First-principles data

According to hybrid DFT (HSE06), Nb on Hf's site next to a vacancy of O in monoclinic HfO2 (P21/c) (charge +2, spin 1/2, on the O site with 3 Hf at a mean 2.08 Å, about C1 symmetry, nucleus: Nb with 6 O at 1.92 to 2.24 Å, part of the defect and with the most spin) (remark: transition-metal guests' couplings missed their lab check; much of the isotropic part may be the PAW potential's error; the PAW potential put a test molecule's isotropic part far off; the orbital term is left out, and may be large) has a principal ⁹³Nb hyperfine value (smallest in size) of 46.4 MHz, a principal ⁹³Nb hyperfine value (middle in size) of 138 MHz, a principal ⁹³Nb hyperfine value (largest in size) of 268 MHz and a core-polarization part of the isotropic ⁹³Nb hyperfine coupling of -28.8 MHz.